O₄SiZr (space group #141), phosphorus dopant on a silicon site next to a silicon vacancy, ground-state structure at each charge state q / DD-r2SCAN (remark: the supercell may bias an open shell's anisotropy; not checked against measurements) / dE_f/dε for biaxial strain in the (001) plane, tension positive, q = 0 -116 meV/% / minimum ∂E_form/∂ε over orientations, uniaxial tension along [100] with lateral relaxation, charge state 0 -110 meV/% / rate of change of the formation energy with uniaxial-stress tensile strain along [100], q = 0, highest value over orientations -1 meV/%
reaction Ru(cod)(CO)3* → Ru(cod)(CO)2* + CO* on Ru(0001) precovered with 7.5 O per nm², 1.59 nm² cell, cod: 1,5-cyclooctadiene / r2SCAN+rVV10//rev-vdW-DF2 (remark: the same calculation in rev-vdW-DF2 missed its lab check on clean surfaces' barriers; the barrier may be far too high, as the path may not begin at the reactant's lowest pose) / saddle-point energy with respect to the gaseous reactant -3.03 eV
amorphous Ga-Zn-O with Ga:Zn = 1:1, O atom (bonded to 4 Zn; 3.22 Å from the defect) at an O vacancy holding one H (charge -1; as H on metal; the missing O was bonded to 2 Ga and 2 Zn; nearest metals Ga at 1.1 Å, Ga at 1.7 Å, Zn at 2.3 Å, Zn at 2.4 Å and Zn at 3.5 Å) / r2SCAN meta-GGA (remark: such values missed their lab check; a learned potential made the glass; metals trap two of the electrons) / NQCC C_Q for ¹⁷O -1.45 MHz / quadrupole asymmetry parameter η 0.55
Si, substitutional tin dopant next to chromium at an interstitial site, charge +1, spin 5/2, about C2v symmetry, nucleus: Si with 4 Si at 2.35 to 2.42 Å and 1 Cr at 2.74 Å, 2.74 Å from the atom with the most spin / PBEsol on HSE06 geometries (remark: the isotropic part lacks core polarization) / isotropic ²⁹Si hyperfine parameter A_iso 2.06 MHz / ²⁹Si anisotropic HFCC A_aniso (A∥ = A_iso + 2A_aniso) -1.65 MHz
(La, N) co-substituted perovskite BaZrO₃ (1 La on Ba sites and 1 N on O sites per 8 formula units), zero-stress geometry in P1, lowest-energy atomic arrangement found, axes chosen so that a_pc ≤ b_pc ≤ c_pc / DFT-LDA (remark: the same calculation in r2SCAN+rVV10 missed its lab check; functionals disagree on whether it's polar; the cell is polar, so this may be a frozen ferroelectric's response) / soft TO mode frequency for E ∥ a 25 cm-1 / soft-mode wavenumber along b 25 cm-1 / c-axis soft-mode frequency 207 cm-1 / fraction of the a-axis ionic permittivity due to the soft mode 0.38 / relative weight of the soft mode in the phonon part of the permittivity (E ∥ b) 0.42 / fraction of the c-axis ionic permittivity due to the soft mode 0.19
bare m-HfO₂(001) surface, surface O atom (bonded to 2 Hf, and to Ru of the adsorbate; level with the adsorbate-free surface's top heavy atom) beside intact adsorbed Ru(EtCp)2, surface concentration Γ = 0.95 nm⁻² / HSE06 ΔSCF on r2SCAN+rVV10 geometries (remark: its lab check passed, but had no case like this; the surface is metastable, as it has a lower form; partly dissociated, with a bond stretched by over 18%; a bond of the surface opens) / binding energy E_b of the oxygen 1s level with respect to the vacuum level of the surface without adsorbates (calibrated to one measured line) 535.64 eV / oxygen 1s core-electron binding energy shift (ΔCEBE) from the same level in the substrate -0.40 eV
zircon-type HfO₄Si, silicon-on-hafnium antisite next to an yttrium dopant on a hafnium site, charge -2, spin 1/2, about C1 symmetry, nucleus: O with 1 Si at 1.60 Å and 1 Hf at 2.13 Å, 2.48 Å from the atom with the most spin / DD-PBE0 on HSE06 geometries / isotropic part of the ¹⁷O hyperfine tensor -76.3 MHz / electron–nuclear dipolar coupling constant T for ¹⁷O (A∥ = A_iso + 2T) -6.38 MHz / electric quadrupole interaction constant eQV_zz/h of O-17 -2.57 MHz / net unpaired spin inside the atomic Voronoi polyhedron 0.056 electrons
CTi (space group #225), S bound to the Ti vacancy / r2SCAN meta-GGA (remark: not checked against measurements; the lowest interstitial has a host atom off its site, which may take a high barrier to reach; in the undisturbed crystal it would dissolve less, bind to vacancies much more strongly and perhaps move faster; the lone vacancy reconstructs, with host C displaced off the lattice sites) / log10 of the vacancy concentration per host atom required to trap 50% of the S at 100 °C -49.3 / log10 of the vacancy concentration per host atom required to trap 50% of the S at 400 °C -26.9 / log10 of the vacancy concentration per host atom required to trap 50% of the S at 800 °C -16.5
HfO₄Zr (space group #7), nitrogen dopant on an oxygen site next to a silicon dopant on a hafnium site, polar orthorhombic phase, Hf and Zr in alternate (001) planes, charge +2, spin 1/2, on the O site with 2 Hf and 2 Zr at a mean 2.19 Å, about C1 symmetry, nucleus: Zr with 6 O at 2.00 to 2.17 Å and 1 N at 2.39 Å, 2.39 Å from the atom with the most spin / r2SCAN on HSE06 geometries (remark: the isotropic part is numerically unsure by about 3 MHz; the isotropic part lacks core polarization; in a test radical the isotropic part was over 25% off the all-electron value) / isotropic hyperfine parameter a for zirconium-91 5.15 MHz
the transition state of the gas-phase reaction MoH2Cp2 + Si(NH2)(OSiH3)3 → MoH(NH2)Cp2 + SiH(OSiH3)3, singlet path; second reactant: a molecular model of an amino group on oxide; surface modeled: silicon oxynitride / ωB97X-D3(BJ) / breaking Mo–H bond length 2.09 Å / Mo-H Mayer bond order (breaking bond) 0.28 / breaking Si–N bond length 1.89 Å / Si-N Mayer bond order (breaking bond) 0.84 / r(Mo–N) for the bond being formed 2.17 Å / Mayer's bond order for the nascent molybdenum-nitrogen bond 0.63
near-interfacial H_i defect in the SiO₂-on-4H-SiC(1-100) structure, d = 1.8 Å from interface 2 into a-SiO₂, bonding: 1 O (q = +1), 1 O (q = -1) / HSE06 hybrid DFT (remark: one site in one model; involves a charge that breaks a bond of the interface's own; the H stays a proton, with its electrons on the stack's own atoms; this method missed its lab check; includes rebonding) / configuration coordinate displacement ΔQ for the +1/0 transition 7.5 amu^½ Å
Ge diffusion along the coincidence interface of Cu(111) with Ti-terminated TiN(111), matched at 4:3 surface cells, rotated by 30°, TiN strained by -2.4% and -2.4% / RPBE (remark: the same calculation in r2SCAN missed its lab check; an idealized interface) / Q = E_f + E_m along [-101] (E_f = 0 if no defect must form) 1.07 eV / Q = E_f + E_m along [1-21] (E_f = 0 if no defect must form) 1.07 eV
GaInO₄Zn (space group #160), antimony dopant on a gallium site, ordered cell, defect charge +2 / PBEsol (partly with r2SCAN force constants) + T-matrix (remark: not checked against measurements; the defect's scattering is probably a little low; a charged defect's resonance can depend on the cell's size; the real, disordered material conducts heat much less well) / f_res,min from the phonon scattering phase shifts, sharp or broad resonance 3.9 THz
the transition state of the gas-phase silylation IrCl(CO)3 + Si2Cl6 → Ir(SiCl3)(CO)3 + SiCl4, singlet path, step 2 of 2 / ωB97X-D3(BJ) / Si–Cl distance (bond formed in the reaction) 2.12 Å / Si-Cl MBO (bond formed on reaction) 1.00
short-circuited TiN(111)/Al₀.₆₇Sc₀.₃₃N(0001)/TiN(111) capacitor with a wurtzite film and Ti-terminated electrodes, 8 cation planes thick, ordered alloy with zigzag chains of the rarer cation, rock-salt TiN strained to fit the film, abrupt single-domain model, polarized from bottom to top, with one added H atom in the layer of cation plane 6 from the bottom, one per 55 Å², neutral cell, planes counted from the interface that the polarization points away from / r2SCAN+rVV10 (remark: not checked against measurements; the electrode is strained by up to 5.6%) / cation ⟨q_Bader⟩ in cation layer 1 2.14 e / cation ⟨q_Bader⟩ in cation layer 2 2.23 e / cation ⟨q_Bader⟩ in cation layer 3 2.23 e / cation ⟨q_Bader⟩ in cation layer 4 2.23 e / cation ⟨q_Bader⟩ in cation layer 5 2.23 e / cation ⟨q_Bader⟩ in cation layer 6 2.23 e
amorphous In-Ga oxide (In:Ga = 1:2), O atom (bonded to 1 In and 2 Ga; 2.92 Å from the defect) at interstitial H (charge -1; as a hydroxyl; nearest metals Ga at 2.4 Å, Ga at 2.6 Å, In at 2.6 Å, Ga at 2.7 Å and In at 3.0 Å) / HSE06 on r2SCAN geometries (remark: such values missed their lab check; a learned potential made the glass; metals trap two of the electrons, and in HSE06 such forms are almost never as stable as charge +1) / NQCC C_Q for ¹⁷O 5.03 MHz
amorphous In-Ga-Zn oxide (In:Ga:Zn = 1:4:1), O atom (bonded to 2 Ga and 1 Zn at 1.82 to 1.94 Å), defect-free, quenched sample 6 / HSE06 on r2SCAN geometries (remark: such values missed their lab check; a learned potential made the glass) / NQCC C_Q for ¹⁷O 5.67 MHz
surface decomposition of CH₃CH(CH₃)NH* to CH₃CH(CH₃)N* + H* on the Al termination of Ni₂Al₃(10-11) / harmonic transition-state theory on r2SCAN+rVV10//rev-vdW-DF2 (remark: the same calculation in rev-vdW-DF2 missed its lab check on barriers) / log10 of the rate constant of the forward reaction in s⁻¹ at 200 °C -1.9 / log10 of the rate constant of the forward reaction in s⁻¹ at 300 °C 0.8 / log10 of the rate constant of the forward reaction in s⁻¹ at 400 °C 2.7 / log10 of the site-normalized backward rate constant in s⁻¹ at unit coverages, 300 °C -1.0
AlN, hafnium dopant on an aluminum site next to a lithium dopant on an aluminum site, ground-state structure at each charge state q / HSE06 hybrid DFT (remark: not checked against measurements) / lowest principal elastic dipole moment at charge -1 and E_F = E_v (positive sign: defect expands the lattice) -1.6 eV / intermediate principal component of the defect elastic dipole in charge state -1, Fermi energy at the valence-band maximum, positive for a defect that expands the host 20.6 eV / P_1 in the -1 charge state for E_F = E_v (elastic dipole principal values ordered P_1 ≥ P_2 ≥ P_3, positive for dilatation of the crystal) 22.4 eV
alpha-Al₂O₃ (space group #167), magnesium dopant on an aluminum site next to copper at an interstitial site, q = 0 / r2SCAN meta-GGA (remark: such values missed their lab check, which had only other elements) / initial-state Al 2p core-level shift (CLS) in binding energy vs. pristine bulk, mean over 3 atoms 3.1 Å from the defect centre -0.05 eV / initial-state ΔBE(Al 2p) vs. defect-free crystal (single atom at r = 3.3 Å from defect center) 0.28 eV / initial-state ΔBE(Al 2p) vs. defect-free crystal (single atom at r = 3.6 Å from defect center) -0.05 eV
2H-MoTe₂ (space group #194), gold dopant on a molybdenum site / r2SCAN+rVV10 with HSE06 band edges / zero-phonon transition energy for hole capture by the q = -1 defect 0.73 eV / d_FC (hole capture, initial charge state -1) 0.04 eV / full width at half maximum of the emission band at 300 K for hole capture at charge -1 0.11 eV
reaction RhCp(CO)2* → Rh(CO)2* + (Cp)* on Rh(211) precovered with 7.9 NH per nm², periodic surface cell of 1.78 square nanometres / RPBE//rev-vdW-DF2 (remark: the clean surface's value is doubtful) / transition-state energy relative to that on the clean surface, both referenced to the gas phase 2.79 eV
gaseous RuMeF3, name: trifluoro(methyl)ruthenium / binary-encounter-Bethe (BEB) theory on G0W0 levels//ωB97X-D3(BJ) (remark: not checked against measurements; a ground state's spin is unsure) / electron-impact TICS at 12 eV 0.122 Å² / electron-impact TICS at 15 eV 0.684 Å² / electron-impact TICS at 20 eV 2.92 Å² / electron-impact TICS at 30 eV 6.57 Å² / electron-impact TICS at 50 eV 10.1 Å² / electron-impact TICS at 70 eV 11.4 Å²
Si₀.₅Ge₀.₅(100)-(2×1) slab with every dimer atom bonded to a single Cl, etch step (*Ge)(*Si)GeCl2 + Cl(g) → (*Ge)GeCl3 + *Si• (Cl• breaking the Ge-Si back bond, from the Ge side; once the site has reacted with 1 Cl2), at a site where one Ge atom starts bonded to Cl at 2.18, Cl at 2.27, Si at 2.44, Ge at 2.53 Å, 1.22 nm² cell / HSE06-D3(BJ)//r2SCAN+rVV10 with a ωB97M-V cluster correction (remark: not checked against measurements; includes the strain of a crowded layer; one random arrangement of the alloy; the path was followed in a higher electronic state; without the halogen atom's spin-orbit coupling) / product energy with respect to the separated reactants -2.14 eV
RuAl (space group Pm-3m), In migration by the vacancy mechanism, on Ru's site, paired with a vacancy of Ru / RPBE on r2SCAN geometries (remark: not checked against measurements) / impurity–vacancy binding energy (positive if attractive) 0.22 eV
zinc blende BN, silicon dopant on a boron site next to a boron vacancy, charge 0, spin 1, about Cs symmetry, nucleus: B with 4 N at 1.53 to 1.58 Å, 1.53 Å from the atom with the most spin, mean of 2 alike / r2SCAN on HSE06 geometries / ¹¹B nuclear quadrupole coupling eQV_zz/h 0.35 MHz / net unpaired spin inside the atomic Voronoi polyhedron -0.008 electrons
W (space group #229), periodically ordered alloy containing 1 Cd_W per 16 W lattice sites, W₁₅Cd (Pm-3m), neutral cell / DFT (PBEsol) / average lattice parameter a referred to the host unit cell 3.165 Å
aqueous conversion of [VO2(C2H4O2)2(H2O)2]⁺ (distorted octahedral, singlet, ligand bound by 2 carboxyl O, protonated at carboxyl O ×2) to [VO(C2H3O2)2(H2O)2]⁺ (pentagonal bipyramidal, singlet, ligand bound by 4 carboxyl O), balanced by liquid water; ligand, in any protonation state: acetate / r2SCAN-D4/SMD//B3LYP-D4 with no outer waters (remark: not checked against measurements) / standard Gibbs energy change at 25 °C -5.3 kJ/mol
additional O atom adsorbed on the Si-terminated (112) surface of tetragonal WSi₂ carrying 12.1 preadsorbed O per nm², periodic surface cell of 1.24 square nanometres / rev-vdW-DF2 (remark: this method missed its lab check on clean surfaces; the surface itself rearranges; the layer rearranges into a higher form than its reference, and a lower one may exist; may include a further rebuilding of the surface) / reaction energy of formation from gaseous H₂O and gaseous H₂ -1.00 eV / adsorption energy relative to that on the clean surface (positive = destabilized) -0.05 eV
binding of neutral H₃PO₄ to [Sb(H₂PO₄)(OH)₂(H₂O)₂] in water yielding [Sb(H₂PO₄)₂(OH)(H₂O)] and 2 H₂O, ligand, in any protonation state: phosphate / r2SCAN-D4/SMD//B3LYP-D4 with no outer waters (remark: not checked against measurements, and ωB97M-V/SMD's mean absolute error on binding constants is 9.3 log units) / log10 equilibrium constant (25 °C) 4.0
amorphous In-Ga-Zn-O (In:Ga:Zn = 2:3:1), O atom (bonded to 1 In, 1 Ga and 1 Zn; 2.85 Å from the defect) at an O vacancy holding two H (charge +2; as one H on metal and a hydroxyl; the missing O was bonded to 2 In and 1 Ga; nearest metals Ga at 1.8 Å, In at 2.1 Å, In at 2.5 Å, Ga at 2.9 Å and Zn at 3.1 Å) / HSE06 on r2SCAN geometries (remark: such values missed their lab check; a learned potential made the glass) / NQCC C_Q for ¹⁷O 6.20 MHz
H-precovered InN(0001), reaction H* + H* → H2(g) (recombinative desorption) at two neighbouring top atoms (In-H and In-H), H adatoms at 0.75 per surface atom, 1.30 nm² cell / HSE06-D3(BJ)//r2SCAN+rVV10 (remark: r2SCAN+rVV10 missed its lab check on barriers) / forward activation energy 1.44 eV